First-principles data

According to r²SCAN+D3(BJ), ZrSn2S3Se3 (P3m1) (+1% biaxial strain in the (0001) plane) has a strain energy Es of 2.247 meV per atom and an average of the two in-plane principal stresses (tension taken as positive) of 1.441 GPa. According to PET-OMAD-S (machine-learned potential), TiSi₄TaC₆ (P3m1, no. 156) (+2.4% biaxial strain in the (10-10) plane, other dimensions held) has a strain energy Es of 19.37 meV per atom and an average of the two in-plane principal stresses (tension taken as positive) of 10.69 GPa. At the optB86b-vdW level, HfVTi₂N₄ (Pmm2, no. 25) shows an enthalpy of formation of -1.68 eV/atom. According to DFT (PBEsol), Ba₂Al₇Sn (P4̄m2, no. 115) has a bulk resistivity at room temperature of 19.4 micro-ohm cm. According to GFN1-xTB (tight binding), Ga2Al2As3Sb (C2) has a lowest zone-centre optic mode frequency (negative when imaginary) of 41.80 cm-1. At the HSE06+D3(BJ) level, TiTeS2 (Pmn21) shows an enthalpy of formation of -1.07 eV/atom. At the DFT (r2SCAN) level, SrCaAu₂Zn (Imm2, no. 44) shows a density of electronic states g(E) within roughly 0.2 eV on either side of the Fermi level of 0.423 states/eV per atom. At the hybrid DFT (HSE06) level, chalcopyrite CdGeP₂ (I4̄2d, no. 122) shows a computed band gap of 1.67 eV. When CdGeP2 (I-42d) is measured, the band gap is 1.8 eV.